{"formula": "ScAlN2", "sg": "P-4m2", "case": "at 4 GPa", "xc": "HSE06", "computed band gap [eV]": 3.29}
{"formula": "Al3BN2P2", "sg": "P-4m2", "xc": "HSE06", "volume [Å³ per atom]": 12.8}